an O vacancy near the interface of amorphous Al2O3 on amorphous InGaZn4O7, 0.2 Å into the amorphous InGaZn4O7 from interface 2, at a site bonded to 1 Al + 1 In + 1 Zn; HSE (remark: one site in one model; this method missed its lab check); isotropic hyperfine coupling constant A_iso of the 115In nucleus with the most spin density, charge state +1 3659.6 MHz
SiCH3 adsorbed at the Ni-terminated (100) face of δ-Ni2Si, with axes b < a < c; RPBE//rev-vdW-DF2 (remark: the same calculation in rev-vdW-DF2 missed its lab check); ΔE_f (vs. CH4(g), SiH4(g), H2(g)) -0.28 eV
H-covered Pd(111) at a coverage of 11.4 H atoms/nm², starting from the clean surface, reaction H(g) → H(surface), periodic surface cell, 0.79 nm² in area; rev-vdW-DF2//r2SCAN+rVV10 (remark: r2SCAN+rVV10 missed its lab check; r2SCAN+rVV10's magnetism here may be an artefact); avg. reaction energy, zero to current coverage -2.93 eV
a Ge dangling bond (backed by two Si and one Ge) near the interface of SiO2 on relaxed Si0.75Ge0.25(001), 0.9 Å into the Si0.75Ge0.25 from interface 1, total charge 0, reaction: Ge• + H2 → Ge-H + H; HISS (remark: one path at one site in one model; the released atom ends up bonded, not free; an end point may not be fully relaxed; the same calculation in HSE06 missed its lab check); relative energy of the initial state (zero: separated neutral dangling bond and H2 gas molecule) 0.04 eV; saddle-point energy relative to the neutral dangling bond and H2 at infinite separation 1.39 eV; energy change from the isolated neutral dangling bond and gaseous H2 to the final state 0.85 eV; reaction energy at infinite separation of reactants and products 1.19 eV
Li–Mo pair (neutral atoms, isolated), lowest state found, referenced to the free atoms; scalar-relativistic Hartree-Fock (remark: not checked against measurements); interatomic potential at 2.4 Å 0.321 eV
a-HfO2 with a surface OH coverage of 6.7 per nm², HfCl4 adsorbed on a full inhibitor layer of trimethoxy(phenyl)silane (bound by SiPh(OMe)3 + H* → SiC8H11O2* + CH4O; 2.5 per nm²), 1.19 nm² slab cell, gas phase at 10 Pa; transition-state theory on rev-vdW-DF2//r2SCAN+rVV10 (remark: not checked against measurements; one patch of a glass that a learned potential made; with estimated vibrations); log10 of the equilibrium fractional coverage by the intact molecule at 250 °C, ignoring reactions -7.9
clean β-Mo2N(001) slab, surface Mo atom (bonded to 2 N; 0.4 Å below the surface's top heavy atom; one of 8 alike); r2SCAN+rVV10; length of the Mo–N bond 2.16 Å
gaseous TaCl4(NC4H8), name: tetrachloro(pyrrolidino)tantalum; B2GP-PLYP-D3(BJ)//ωB97X-D3(BJ) (remark: not checked against measurements); IE_v 9.52 eV; IE_ad 8.40 eV; E(neutral) − E(anion) with both at the neutral equilibrium geometry 1.48 eV; AEA 1.80 eV; vertical electron detachment energy of the anion 2.11 eV
the reaction cyclo[CCHCH(O)CHCHCH]* → cyclo[CCCH(O)CHCHCH]* + H* on Ru(10-15); harmonic transition-state theory on optB88-vdW//rev-vdW-DF2 (remark: the same calculation in rev-vdW-DF2 missed its lab check on barriers); log10 k_fwd (s⁻¹) at 200 °C 10.6; log10 k_fwd (s⁻¹) at 300 °C 11.1; log10 k_fwd (s⁻¹) at 400 °C 11.4; 300 °C reverse rate constant per site at unit coverages, log10(k/s⁻¹) 6.6
reaction TiF4* + Si* → TiF3* + SiF* on Si-terminated C49-TiSi2(021) (axes a < c < b); harmonic transition-state theory on optB88-vdW//rev-vdW-DF2 (remark: the same calculation in rev-vdW-DF2 missed its lab check on barriers; DFT didn't follow the whole path); base-10 logarithm of the per-site forward rate constant in s⁻¹ at 200 °C and unit coverages 9.0; base-10 logarithm of the per-site forward rate constant in s⁻¹ at 300 °C and unit coverages 9.4; base-10 logarithm of the per-site forward rate constant in s⁻¹ at 400 °C and unit coverages 9.8
CH3C(O)2N* → CH3C(O)O* + N* on Cu(111); harmonic transition-state theory on RPBE//rev-vdW-DF2; log10 k_fwd (s⁻¹) at 200 °C 11.3; log10 k_fwd (s⁻¹) at 300 °C 11.7; log10 k_fwd (s⁻¹) at 400 °C 11.9; 300 °C reverse rate constant per site at unit coverages, log10(k/s⁻¹) -1.1
amorphous Si2N2O (1.7 NH2/nm², 3.4 OH/nm², 3.4 NH/nm²), reaction N-H* + Ge2H6 → N-GeH2(GeH3)* + H2, 1.18 nm² of surface per supercell; HSE06-D3(BJ)//r2SCAN+rVV10 (remark: r2SCAN+rVV10 missed its lab check on barriers; its edge-sharing tetrahedra may be unusually reactive; one patch of a glass that a learned potential made; the slab has a lower form); activation energy E_a referenced to the adsorbed state 1.87 eV; ΔE‡ relative to the separated reactants 1.26 eV
wurtzite AlN doped with 8.33% In on the cation sites, (0001) film, biaxial strain ε = -3%, one Al44In4N48 quasirandom cell, lowest-lying unconstrained +P to −P path found, 48 f.u.; r2SCAN+rVV10; V/N_cation at the transition state 21.02 Å3; c/a (TS) 1.721; computed VBM–CBM gap (at the transition state) 3.98 eV
missing O atom with 2 F atoms added, near the boundary of amorphous HfO2 on amorphous In2O3, 0.6 Å from interface 1 on the amorphous In2O3 side; HISS (remark: one site in one model; shallow levels aren't counted); stable charge state at the VBM of amorphous In2O3 2 e; thermodynamically stable charge state for E_F at the a-In2O3 CBM 0.00 e
gaseous Hf(OEt)2, name: diethoxohafnium; ωB97M-V//ωB97X-D3(BJ) (remark: not checked against measurements); IE_v 6.55 eV; IE_ad 6.21 eV; AEA 0.10 eV; vertical electron detachment energy of the anion 0.31 eV
α-cristobalite SiO2(101) with 4.9 single silanols per nm², Hf atom (in C11H13Hf; bonded to 11 C, and to O of the surface) of the adsorbed product of the step O-H* + HfCp2Me2 → O-Hf(C5H5)2Me* + CH4, coverage 0.61 per nm²; r2SCAN+rVV10 (remark: the product may have lower forms); distance from Hf to its nearest bonded C neighbour 2.26 Å; longest Hf–C bond 2.54 Å; Hf(adsorbate)-O(surface) bond distance 1.99 Å; z coordinate relative to the highest non-hydrogen atom of the slab without adsorbate 2.1 Å